Calculated properties

r2SCAN gives InAl2GaAs2Sb2 [Pm] a lowest zone-center optical phonon frequency (negative if imaginary) of 44.20 1/cm.